Computed values

a-HfO2 slab with 6.7 surface OH per nm², reaction O-[C4H12NSi]* + MoCl5 → O-MoCl4* + [C4H12NSi]Cl at a full inhibitor layer of bis(dimethylamino)dimethylsilane (bound by SiMe2(NMe2)2 + H* → SiC4H12N* + C2H7N; 1.7 per nm²), less one molecule per cell,, 1.19 nm² supercell, gas pressure 10 Pa | transition-state theory on optB88-vdW//r2SCAN+rVV10 (remark: not checked against measurements; its electronic state is in doubt; one patch of a glass that a learned potential made; with estimated vibrations) | log10 of the net turnover frequency in s⁻¹ at 250 °C, neglecting competing reactions: -0.8 | log10 of the net turnover frequency in s⁻¹ at 400 °C, neglecting competing reactions: -1.1 | log10 of the net turnover frequency in s⁻¹ at 550 °C, neglecting competing reactions: -1.2
bare (100) face of TiN, reaction Mo(CO)6 → Mo(CO)5* + CO* at a full inhibitor layer of butanoic acid (bound by nPrCOOH → C4H7O2* + ½ H2; 5.6 per nm²), less one molecule per cell,, in-plane cell area 1.78 nm² | optB88-vdW//r2SCAN+rVV10 (remark: not checked against measurements; from a constrained structure, not a true saddle) | apparent activation energy relative to the separated reactants: 1.10 eV | activation energy E_a referenced to the adsorbed state: 1.65 eV | ΔE‡ shift of the TS level by the inhibitor (inhibited − uninhibited, best site on each): 1.92 eV
a-SiO2 slab with 4.1 surface OH per nm², reaction O-H* + Ni(dmap)2 → O-Ni(dmap)* + Hdmap (Ni(dmap)2 = bis(1-dimethylamino-2-propoxo)nickel) at a full inhibitor layer of (dimethylamino)trimethylsilane (bound by SiMe3(NMe2) + H* → SiC3H9* + C2H7N; 2.8 per nm²), less one molecule per cell,, 1.45 nm² supercell, gas pressure 10 Pa | transition-state theory on rev-vdW-DF2//r2SCAN+rVV10 (remark: not checked against measurements; its electronic state is in doubt; no saddle was found; one patch of a glass that a learned potential made; the products lie above the transition state; the slab has a lower form; with estimated vibrations) | log10 of the net turnover frequency in s⁻¹ at 150 °C, neglecting competing reactions: -3.3 | log10 of the net turnover frequency in s⁻¹ at 250 °C, neglecting competing reactions: -1.7 | log10 of the net turnover frequency in s⁻¹ at 350 °C, neglecting competing reactions: -0.6